With r²SCAN, we obtain for an O atom (bonded to 2 In and 1 Ga; 3.26 Å from the defect) at an O vacancy holding one H (charge +1; as H on metal; the missing O was bonded to 3 In and 1 Zn; nearest metals In at 1.8 Å, Zn at 2.0 Å, In at 2.2 Å, Ga at 3.5 Å and Zn at 3.7 Å) in amorphous In-Ga-Zn oxide (In:Ga:Zn = 2:1:2) (remark: not checked against measurements; a learned potential made the glass; includes a lasting rearrangement of the glass; without the cell's charged background, about 0.2 eV higher per unit of positive charge; with the core hole its sign may differ) an O 1s XPS binding energy shift (initial-state approximation) referenced to the mean of all O sites in the defect-free film of 0.14 eV and an initial-state chemical shift of the O 1s XPS binding energy from the same atom's defect-free value of 0.07 eV. Calculations on the aqueous cleavage of the Ge-Se bond of GeH2(OH)-SeGeH3 (a cluster model of GeSe) by OH⁻ (3 further explicit waters, etchant at 1 mol/L, direct path with no adduct) with ωB97M-V/C-PCM//B3LYP-D4 (remark: this method missed its lab check) yield a Gibbs free energy of association of the separated reactants into the reactant complex at 25 °C of 0.5 kJ/mol, a free energy of activation (ΔG‡) measured from the separate reactants for Ge-Se bond rupture accompanied by Ge-O bond formation and hydrogen transfer at 25 °C of 30.4 kJ/mol and a Gibbs energy ΔG of the post-reactive complex relative to the reactants at infinite separation (25 °C) of -27.5 kJ/mol.